DFT results

[GAM] ZrFeSb (space group P6_3mc, hexagonal): density of states within about 0.2 eV of the Fermi level = 0.739 states/eV per atom, spin polarisation near the Fermi level = -42.16 %, largest spin moment on one atom = 2.032 μB